First-principles data

formula, case, method, remark, "Ti 2p3/2 core-level shift excluding final-state screening, relative to the same line of the substrate [eV]"
OH-terminated anatase TiO2(001) (4.7 terminal OH nm⁻²), "surface Ti atom (bonded to 5 O, and to N of the adsorbate; 1.5 Å below the adsorbate-free surface's top heavy atom; one of 2 alike) beside the adsorbed product of the step O-H* + Zr(NMe2)4 → O-Zr(NMe2)3* + HNMe2, adsorbed at an areal density of 0.78/nm²", r2SCAN ΔSCF on r2SCAN+rVV10 geometries, "its lab check passed, but had no case like this; the real surface's full reconstruction is left out; the product may have lower forms; less sure for a transition metal in a compound", -0.29